Simulation summary

RPBE//r2SCAN+rVV10 predicts that the reaction B-O-H* + SiCl4 → B-O-SiCl3* + HCl (next cycle's ligand exchange; following O-H* + BCl3 → O-BCl2* + HCl and then O-BCl2* + H2O → O-BCl(OH)* + HCl and then O-BCl(OH)* + H2O → O-B(OH)2* + HCl; the grafted B is bonded to one O of the surface) on hydroxylated α-cristobalite SiO$_2$(101) (single silanols, 4.9 OH/nm²) (slab area 1.63 nm² per cell) (remark: r2SCAN+rVV10 missed its lab check on barriers) has an activation barrier (from the adsorbed state) of 1.11 eV, a transition-state energy (relative to the separated reactants) of 1.40 eV, a reverse barrier (from the adsorbed products) of 1.30 eV and an overall barrier (largest rise from any state to a later one, desorption included) of 1.40 eV.